Computed values

HSE06 fit to orders, Monte Carlo gives Sr2CuTaO6 (I4/m) (transition: Néel) a Néel temperature by the fit to orders in HSE06 of 151 K.
r2SCAN+rVV10 gives AgGaTeI₂ (Cm) a volume of 34 Å³/atom.
r2SCAN+U gives NFO (NiFe₂O₄) (Pmma) a volume of 10 Å³/atom.
r2SCAN+U predicts that the (11-22) surface of FeSc₂AlO₆ (P31m) has a surface energy of 1.6 J/m2.
r2SCAN+rVV10 gives BaMgSb₂ (P-6m2) a density of 4.91 g/cm³, an energy above competing phases of 232 meV/atom, a cohesive energy of 3.11 eV/atom and a states at Fermi level of 0.22 per eV per atom.
r2SCAN+U gives chromium orthovanadate (CrVO₄) (Pmn2₁) a density of 4.64 g/cm³ and an energy above competing phases of 44 meV/atom.
r2SCAN+U predicts that CaNiIn2O5 (P2/m) has a formation energy of -2.1 eV/atom.
r2SCAN+rVV10 gives ZrMoO₅ (P-1) a calculated band gap of 3.6 eV.
r2SCAN meta-GGA gives Li₄MoO₅ (P-1) a formation energy of -2.3 eV/atom.
r2SCAN meta-GGA gives LiYFe2Zr2N6 (Cm) a net magnetic moment of 0.0 μB/atom.
r2SCAN meta-GGA gives NdZr₃Ta₂ (P4/nmm) a density of 9.29 g/cm³, an energy above competing phases of 71 meV/atom and a states at Fermi level of 1.41 per eV per atom.
r2SCAN meta-GGA gives Mn6TeO12 (R-3) a calculated band gap of 0.5 eV.
r2SCAN meta-GGA predicts that SmCrCoSi2 (P4/nmm) (remark: 4f moments left out) has a net magnetic moment of 0.0 μB/atom.
r2SCAN meta-GGA gives TaSn (R-3m) a volume of 20 Å³/atom.
r2SCAN+U+rVV10 gives Mn₂CrSbS₆ (C2/m) a formation energy of -0.7 eV/atom.
r2SCAN+rVV10 predicts that SnIr₂O₆ (Pnnm) has a net magnetic moment of 0.0 μB/atom.
r2SCAN+rVV10 gives CuIn3Te5 (Cm) a formation energy of -0.4 eV/atom.
r2SCAN meta-GGA predicts that NbMoSn2 (C2/m) has a net magnetic moment of 0.0 μB/atom.
r2SCAN+rVV10 gives FeTe4 (Cmcm) a volume of 26 Å³/atom.
r2SCAN meta-GGA gives the (112) surface of LiLa₂Rh₄As₃ (P-4m2) a surface energy of 1.0 J/m2.
r2SCAN+rVV10 predicts that Lu2In3P5 (Cmc21) has a density of 5.26 g/cm³, an energy above competing phases of 277 meV/atom and a cohesive energy of 4.14 eV/atom.
r2SCAN meta-GGA gives La₂SiO₄ (R-3m) a density of 5.62 g/cm³, an energy above competing phases of 343 meV/atom and a cohesive energy of 6.46 eV/atom.
r2SCAN meta-GGA gives CaTaWC (Amm2) a largest atomic moment of 0.07 μB, a magnetisation of 0.00 T, a size of the spin polarisation at Fermi level of 10 % and a lead of parallel spins over the best other order of 22 meV per magnetic atom.
r2SCAN meta-GGA gives VZnC (P1) a volume of 12 Å³/atom.